DFT results

alpha-quartz silicon(IV) oxide, interstitial hydrogen atom paired with zirconium substituting for silicon (H(i)–Zr(Si)), total magnetic moment 1 μB for q = 0 and 0 μB for q = -1, metastable configuration at q = -1 by r2SCAN meta-GGA (remark: one charge is never the lowest (negative U); one vibration describes it poorly; such barriers missed their lab check, and real ones can be far lower) → classical thermal barrier for electron capture from the 1D configuration-coordinate model, starting charge state 0 0.19 eV, activation barrier for capture of an electron at charge 0, Marcus model 0.05 eV, classical activation energy for hole capture at charge -1, from the CC diagram 1.72 eV, Marcus-theory energy barrier to hole capture, initial charge -1 0.36 eV
zinc-blende-type ZnO alloyed with Si, with cation-site fractions of 2.08% Si and 2.08% compensating vacancies, stress-free, Zn46SiO48 SQS supercell, one configuration by HSE06 on r²SCAN+rVV10 geometries (remark: not checked against measurements) → highest occupied level relative to that of the wurtzite phase, aligned at the anions 0.07 eV, conduction band minimum relative to that of the wurtzite phase, anion-aligned -0.11 eV
a shorted capacitor of polar (Pca21) Hf0.5Zr0.5O2 (001) on Ti-ended TiN(111) and under Ta(110), 8 cation planes thick, ordered alloy, rock-salt TiN and bcc Ta strained to fit the film, abrupt single-domain model, polarization counted from cubic fluorite, polarized away from the top interface, planes counted from the interface that the polarization points away from by r²SCAN+rVV10 (remark: not checked against measurements; the film became distorted at an interface) → layer-projected DOS at the Fermi energy, cation layer 1 0.18 per eV per cation, layer-projected DOS at the Fermi energy, cation layer 2 0.014 per eV per cation, layer-projected DOS at the Fermi energy, cation layer 3 0.0012 per eV per cation, layer-projected DOS at the Fermi energy, cation layer 4 0.00026 per eV per cation, layer-projected DOS at the Fermi energy, cation layer 5 0.0010 per eV per cation, layer-projected DOS at the Fermi energy, cation layer 6 0.014 per eV per cation
Ru(acac)3 adsorbed on amorphous HfO2 with 6.7 OH per nm², coverage 0.42 per nm², intact by rev-vdW-DF2//r²SCAN+rVV10 (remark: not checked against measurements; partly dissociated, with a bond stretched by over 18%; one small patch, and a learned potential made the glass) → E_ads (negative for stable adsorption) -1.22 eV
wurtzite aluminium nitride, aluminum-site vacancy paired with carbon substituting for nitrogen (V(Al)–C(N)), total magnetic moment 1 μB for q = -1 and 0 μB for q = -2 by HSE06 + one-dimensional multiphonon theory (remark: one charge is never the lowest (negative U); from an extrapolated curve; other routes probably dominate; such values missed their lab check badly, and real capture can be far faster) → hole capture cross-section σp at room temperature via direct multiphonon emission, defect charge q = -2 before capture 1.3e-22 cm², hole capture cross-section σp at 150 K via direct multiphonon emission, defect charge q = -2 before capture 1.3e-22 cm², hole capture cross-section σp at 450 K via direct multiphonon emission, defect charge q = -2 before capture 2.7e-22 cm², hole capture coefficient Cp at room temperature by direct multiphonon capture, initial charge state -2 1.2e-15 cm³/s, apparent activation energy Eσ for hole capture at charge -2, from the cross-section near 300 K 0.02 eV
cubic yttrium sesquioxide (Ia-3, no. 206), hafnium substituting for yttrium paired with germanium substituting for yttrium (Hf(Y)–Ge(Y)), charge -1, spin 1/2, on the Y site with 6 O at a mean 2.28 Å and the Y site with 6 O at a mean 2.28 Å, about C1 symmetry, nucleus: Ge with 2 O at 1.91 to 1.95 Å, part of the defect and with the most spin by PBEsol on HSE06 geometries → ⁷³Ge quadrupolar coupling constant 36.9 MHz, integrated spin magnetization in the atom's Voronoi volume 0.495 electrons
amorphous InGaZnO_x (In/Ga/Zn molar ratio 2/1/2), O atom (bonded to 1 In, 1 Ga and 2 Zn; 2.72 Å from the defect) at interstitial H (charge -1; as H on metal; nearest metals Zn at 1.7 Å, Ga at 2.0 Å, Zn at 2.0 Å, Ga at 3.1 Å and Zn at 3.2 Å) by HSE06 on r²SCAN geometries (remark: such values missed their lab check; a learned potential made the glass; usually not the lowest form at this charge) → ¹⁷O quadrupolar coupling constant C_Q -2.82 MHz
amorphous InGaZnO_x (In/Ga/Zn molar ratio 2/3/1), O atom (bonded to 2 Ga and 1 Zn; 3.38 Å from the defect) at interstitial H (charge +1; as a hydroxyl; nearest metals Ga at 2.3 Å, In at 2.6 Å, In at 2.7 Å, In at 2.9 Å and In at 2.9 Å) by r2SCAN meta-GGA (remark: such values missed their lab check; a learned potential made the glass) → ¹⁷O quadrupolar coupling constant C_Q 5.44 MHz, quadrupolar asymmetry parameter ηQ 0.66
diamond (carbon), substitutional magnesium dopant paired with a substitutional boron dopant (Mg(C)–B(C)), charge 0, spin 1/2, about Cs symmetry, nucleus: C with 4 C at 1.48 to 1.55 Å, 1.48 Å from the atom with the most spin by DD-PBE0 on HSE06 geometries → ¹³C isotropic hyperfine parameter a_iso -15.4 MHz, axial component b of the carbon-13 hyperfine tensor (A∥ = a + 2b) 1.46 MHz, integrated spin magnetization in the atom's Voronoi volume 0.001 electrons
4H-carborundum, interstitial oxygen atom paired with chlorine substituting for carbon (O(i)–Cl(C)), 4H polytype, charge +3, on the C site with 4 Si at 1.88 to 1.90 Å, atom: Cl with 4 Si at 2.25 to 2.34 Å and 1 O at 2.55 Å, part of the defect by PBEsol ΔSCF on r²SCAN geometries (remark: such values missed their lab check, which had only other elements) → Cl 2p binding energy minus that of chlorine substituting for carbon in charge state +3 -0.04 eV
wurtzite gallium mononitride (P63mc, no. 186), nitrogen-site vacancy paired with iron substituting for gallium (V(N)–Fe(Ga)), total magnetic moment 5 μB for q = +3 and 4 μB for q = +2, metastable configuration at q = +2 by HISS (remark: such values missed their lab check) → emission FWHM at 0 K for electron capture in charge state +3 0.46 eV
amorphous InGaZnO_x (In/Ga/Zn molar ratio 5/1/3), Zn atom (neighbours O at 2.00, 2.01, 2.03, 2.04 and 2.48 Å; nearest metal Zn at 2.80 Å), non-defective cell, melt-quench realization 6 by r2SCAN meta-GGA (remark: not checked against measurements; a learned potential made the glass) → Zn 1s XPS binding energy shift (initial-state approximation) referenced to the mean of all Zn sites in the defect-free film 0.01 eV
elemental silicon (Si) (Fd-3m, no. 227), Nb dopant at an Si lattice site, 1/2⟨110⟩{001} Lomer edge dislocation,, Burgers vector 1/2⟨110⟩, line along ⟨110⟩, glide plane (001), core structure: 5/7 ring, one defect per 15.4 Å of line by r2SCAN meta-GGA (remark: the crystal between the cell's cores is strongly sheared) → nearest-neighbour distance of Nb in the bulk, charge state 0 2.51 angstrom, Löwdin charge of Nb in the bulk, charge state 0 0.60 e, Hirshfeld moment on the Nb atom in the bulk crystal (q = 0) 0.73 Bohr magnetons, bulk defect relaxation volume (q = 0) 10.0 Å3
Al-doped 180° (010) domain wall (Al on the Hf site) in the polar orthorhombic Pca2_1 phase of HfO2, tetragonal pattern maintained, polar layers aligned, -2% biaxial strain orthogonal to the polar axis, defect charge q = -1, located at (0, 0, 0) of the non-polar parent cell, one defect per 52 Å² of wall, oxygen staying within its cation tetrahedron as the wall moves by r²SCAN on r²SCAN+rVV10 geometries (remark: not checked against measurements; the wall slides freely from some places; a well on the path isn't counted; uncorrected for its images' field, which can attract the wall) → overall activation energy for the domain wall to cross the defect, easier direction 0.407 eV, overall migration barrier of the domain wall past the defect in the harder direction 0.407 eV
surface reaction SiHBr3* → SiBr3* + H* over ZrSi2(021), Si-terminated, axes c < a < b by rev-vdW-DF2 (remark: this method missed its lab check) → intrinsic activation energy of the surface step, from the adsorbed reactant 0.09 eV, transition-state energy relative to the gas-phase reactant -0.40 eV
transition state of the gas-phase ligand exchange MoO2(acac)2 + BCl3 → MoO2(acac)Cl + BCl2OC(CH3)(CHC(CH3)(O)), singlet path; acac: acetylacetonate by ωB97X-D3(BJ) → length of the Mo-O bond being cleaved 2.15 angstrom, MBO of the breaking Mo–O bond 0.31, length of the B-Cl bond being cleaved 2.71 angstrom, MBO of the breaking B–Cl bond 0.22, bond-forming Mo···Cl distance 2.46 angstrom, Mayer bond index for the forming Mo-Cl bond 0.77